Calculated properties

1. B19 PtTi: BEEF-vdW lowest ω_opt(Γ) (< 0 if imaginary) 65.11 cm^-1
2. FN3Sr (P21/m, monoclinic): r²SCAN (remark: without LO-TO splitting) maximum zone-center phonon frequency (no LO-TO splitting) 2183 cm^-1
3. KBaBi (F-43m): TASK (remark: doubtful) orientationally averaged effective hole mass (harmonic average) 1.436 m_e
4. CHf5N4 (I4/m, tetragonal), at 6 GPa: r²SCAN+SOC calculated VBM–CBM gap 0.00 eV